Computed values

Nb3 Ru3 V2 in Amm2, No. 38 / MS-PBEl / N(E) within ~0.4 eV of E$_{F}$: 0.869 states/eV per atom
Ni1 V3 in Pm-3n, No. 223, Pb$_{Ni}$ center, substitution level 1/8 / r²SCAN+rVV10 / N(E) within ~0.4 eV of E$_{F}$: 1.259 states/eV per atom